First-principles data

The recoil ejection of Br from the surface of monoclinic HfO₂(1̄11), initially bare, with 0.8 HBr per nm² added (T = 0 K, cell area A = 1.31 nm², E_recoil = 5.594 eV, outward and ⊥ surface, outermost Br bound to 3 substrate Hf atoms, single trajectory) was studied in r2SCAN molecular dynamics, where its instantaneous restoring force experienced by Br at time 14.8 fs equals 1.47 eV/Å, its instantaneous restoring force experienced by Br at time 29.8 fs equals 1.43 eV/Å, its instantaneous restoring force experienced by Br at time 44.8 fs equals 1.16 eV/Å, its instantaneous restoring force experienced by Br at time 62.8 fs equals 0.90 eV/Å and its instantaneous restoring force experienced by Br at time 80.8 fs equals 0.69 eV/Å.